First-principles data

According to r2SCAN, F diffusion in bulk Mo (remark: this method missed its lab check) has a ΔEm, F interstitial of 0.22 eV.
At the r2SCAN level, F diffusion along the Σ7 (321)[-111] symmetric tilt grain boundary in bcc W (remark: this method missed its lab check) shows an activation energy for migration of interstitial F along [-111] of 0.41 eV and an activation energy for migration of interstitial F along [1-45] of 3.25 eV.